{"compound": "tantala (Ta₂O₅)", "space_group": "Pmmn", "system": "(010) face, t_film = 19.5 Å", "method": "DFT (PBE)", "remark": "doubtful: it includes the strain energy of another functional's geometry", "E_surf [J/m²]": 0.53}
{"compound": "LuScSi₂O₇", "space_group": "C2", "method": "PBEsol0", "calculated widest DOS gap near the Fermi level EF [eV]": 7.339, "calculated energy gap between occupied and unoccupied states [eV]": 7.339}